Computed values

Ti$_8$Fe$_6$IrPt in I4/mmm, No. 139 / r2SCAN meta-GGA / bulk modulus K: 209 GPa
TaMn4Mo5 in P4/mmm / PET-OMat-S (machine-learned potential) / ΔE$_f$: 0.09 eV per atom
BaTa4S6 in P4/mmm / r2SCAN meta-GGA / N(E) within ~0.4 eV of E$_F$: 0.269 states/eV per atom / G$_{VRH}$: 69.39 GPa / isotropic Young's modulus in the Voigt–Reuss–Hill (VRH) scheme: 171.6 GPa / single-crystal elastic constant C11: 288.6 GPa / single-crystal elastic constant C12: 48.06 GPa / single-crystal elastic constant C13: 51.51 GPa
K2PdZn2Cl8 in C2/m / DFT (PBEsol) (remark: doubtful) / harmonic average of the effective mass of holes over crystal directions: 2.751 m_e